formula & symmetry & case & method & result \\
\hline
trigonal SiSn & P3m1 & As substituting for Sn (next to 3 Si and 1 Sn), 1 in 12 & DFT-PBE & mean density of states in a window of roughly ±0.4 eV centred on E_F 0.260 states/eV per atom \\
MnP-type NiGe(0 1 0) slab & - & 3.4 Å film & DFT-PBEsol & mean density of states in a window of roughly ±0.4 eV centred on E_F 0.647 states/eV per atom \\
quaternary Heusler SnNiCoMn & - & - & DFT-PBE & mean density of states in a window of roughly ±0.4 eV centred on E_F 0.692 states/eV per atom; spin polarization near the Fermi level -32.16 %; largest local spin magnetic moment μ_spin 3.445 μB \\
trigonal Ge3C & P3m1 & Ga substituting for Ge (next to 4 Ge), 1 in 27 & DFT (LDA) & mean density of states in a window of roughly ±0.4 eV centred on E_F 0.213 states/eV per atom \\